First-principles data

We ran LAK on r²SCAN geometries on an In atom (with a share of the trapped electrons; neighbours O at 2.13, 2.14 and 2.29 Å; nearest metal In at 2.92 Å; 2.65 Å from the defect) at interstitial H (charge -1; as a hydroxyl; nearest metals Zn at 2.4 Å, Ga at 2.6 Å, In at 2.6 Å, In at 2.7 Å and Ga at 2.9 Å) in amorphous InGaZnO4 of low density (5.24 g/cm³) (remark: such values missed their lab check, which had only other elements; a learned potential made the glass; metals trap two of the electrons, and in HSE06 such forms are almost never as stable as charge +1) and found that its C_Q(¹¹⁵In) is 473 MHz and its electric-field-gradient (EFG) asymmetry η is 0.47.
When the etch step (*O)SiF3 + CH3F(g) → *OCH3 + SiF4(g) (CH3F breaking the last Si-O back bond; once the site has reacted with 2 HF) on α-cristobalite SiO2(101) with 4.9 F per nm² (1.63 nm² cell) is calculated with HSE06-D3(BJ)//r²SCAN+rVV10 (remark: not checked against measurements), the adsorption energy of the reactant in the initial state, negative when bound is -0.36 eV, the overall reaction energy, separated reactants to separated products is -0.24 eV, the ΔE from separated reactants to adsorbed products, prior to desorption is -0.42 eV and the energy to desorb the gaseous product is 0.18 eV.